Compound, Symmetry, System, Method, Remark, Activation energy of diffusion with equilibrium vacancies (Ti-rich) [eV], Activation energy of diffusion with equilibrium vacancies (Si-rich) [eV]
TiSi, Pnma, "Cr migration by the vacancy mechanism, on Ti's site, paired with a vacancy of Ti, axes b < c < a, rich limits set by the pure elements or spontaneous vacancies, ignoring other compounds", PBEsol on r2SCAN geometries, the same calculation in r2SCAN missed its lab check; diffusion in real samples may be far faster, 6.38, 4.67